{"formula": "TaFeBa2O6", "sg": "P4/mmm, No. 123", "case": "same cell size and shape as Ba2ScTaO6", "xc": "revPBE", "magnetic moment [Bohr magnetons per atom]": 0.4}
{"formula": "NaCl-type CeP", "xc": "GGA-PBE", "magnetic moment [Bohr magnetons per atom]": 0.2}
{"formula": "NiPd2Co", "sg": "P2/m, No. 10", "xc": "optB88-vdW", "magnetic moment [Bohr magnetons per atom]": 0.8}
{"formula": "Tl4NiBa", "sg": "Pmma, No. 51", "xc": "GGA-PBE", "magnetic moment [Bohr magnetons per atom]": 0.0}
{"formula": "Mo3Cr2FeB", "sg": "Fd-3m", "xc": "GGA-PBE", "magnetic moment [Bohr magnetons per atom]": 0.3}
{"formula": "Zn4FeO5", "sg": "P1, No. 1", "xc": "r²SCAN", "magnetic moment [Bohr magnetons per atom]": 0.4}
{"formula": "NiCoF4", "sg": "Cmmm, No. 65", "xc": "LAK", "magnetic moment [Bohr magnetons per atom]": 0.2}
{"formula": "Fe3CoPd2", "sg": "P3m1", "xc": "GGA-PBEsol", "remark": "doubtful: the run may have ended in a false, metastable or unconverged electronic or spin state", "magnetic moment [Bohr magnetons per atom]": 1.3}
{"formula": "HgMnO2", "sg": "P6_3/mmc, No. 194", "xc": "PBE+U", "magnetic moment [Bohr magnetons per atom]": 0.9}
{"formula": "Fe", "sg": "I4/mmm, No. 139", "case": "applied [110]–[001] shear of +3.38%", "xc": "GGA-PBEsol", "magnetic moment [Bohr magnetons per atom]": 0.0, "measured": "Fe (bct, I4/mmm): saturation moment per atom 2.2 μB (40 K, 0.8 nm film on MgO(001), Au capped, polarised neutron reflection)"}
{"formula": "Au4V", "sg": "I4/m, No. 87", "case": "(110) in-plane biaxial strain of -1.2%", "xc": "GGA-PBEsol", "magnetic moment [Bohr magnetons per atom]": 0.4, "measured": "unstrained Au4V (Ni4Mo type, I4/m): saturation moment per atom 0.184 μB"}
{"formula": "CdMnTe2", "sg": "Pmmm", "case": "+3.6% shear strain between [010] and [100]", "xc": "revTPSS", "magnetic moment [Bohr magnetons per atom]": 0.0}
{"formula": "Mn4CrGeC", "sg": "Cmc2_1, No. 36", "xc": "GGA-PBE", "magnetic moment [Bohr magnetons per atom]": 0.3}
{"formula": "LiVNBr", "sg": "P-6m2", "case": "at 6 GPa", "xc": "PBE+D3(BJ)", "magnetic moment [Bohr magnetons per atom]": 0.1}
{"formula": "ordered MnS0.8Se0.2", "sg": "R3m, No. 160", "case": "same cell size and shape as Cd5S4Se", "xc": "LAK", "magnetic moment [Bohr magnetons per atom]": 2.5}
{"formula": "MnCdSeTe", "sg": "R3m, No. 160", "case": "ferromagnetic order", "xc": "r²SCAN", "magnetic moment [Bohr magnetons per atom]": 1.2}
{"formula": "VTaO4", "sg": "Cmc21", "xc": "PBE+U", "magnetic moment [Bohr magnetons per atom]": 0.0}
{"formula": "PdFe3", "sg": "P-6m2, No. 187", "xc": "r²SCAN", "magnetic moment [Bohr magnetons per atom]": 2.2}
{"formula": "Ag4Ni3", "sg": "I4/mmm, No. 139", "case": "same cell size and shape as Ni3Cu4", "xc": "SCAN", "magnetic moment [Bohr magnetons per atom]": 0.1}
{"formula": "SnMn2CdO6", "sg": "R3, No. 146", "xc": "GGA-PBE", "magnetic moment [Bohr magnetons per atom]": 0.8}
{"formula": "BiFeO3", "sg": "P4mm", "case": "+1.6% biaxial strain in the (001) plane", "xc": "r²SCAN", "magnetic moment [Bohr magnetons per atom]": 0.0, "measured": "BiFeO3 (perovskite): saturation moment per atom 0.01 μB (in a saturating field, 5 K, weak ferromagnetism of canted antiferromagnet, epitaxial film, SQUID magnetometry)"}
{"formula": "perovskite MnRbF3", "sg": "Pm-3m, No. 221", "xc": "HSE", "magnetic moment [Bohr magnetons per atom]": 0.0}
{"formula": "Fe6LuGe3Si3", "sg": "P-6m2, No. 187", "xc": "LDA (VWN)", "magnetic moment [Bohr magnetons per atom]": 0.5}
{"formula": "FeNaH4", "sg": "Cmmm, No. 65", "xc": "r2SCAN+rVV10", "magnetic moment [Bohr magnetons per atom]": 0.3}